With DFT-r2SCAN, we obtain for an O atom (bonded to 2 Ga and 2 Zn at 1.89 to 2.30 Å) in a-InGaZnO4 (cooling rate 3 K/ps) (pristine structure from quench run 5) (remark: such values missed their lab check; a learned potential made the glass) a ¹⁷O quadrupole coupling constant (C_Q) of 3.42 MHz and an asymmetry parameter η of the electric field gradient tensor of 0.30.
With DD-PBE0, we obtain for H interstitial in 2:1:3 (In:Ga:Zn) amorphous In-Ga-Zn oxide (per-site values, averaged) (remark: a learned potential made the glass; not checked against measurements; some of its traps are shallow in r2SCAN, and may ionise in a larger cell) a transition level (1+/1-) below Ec of -0.42 eV and an Ec − E(+1/-1), both charge states taken after any downhill hop of -0.42 eV.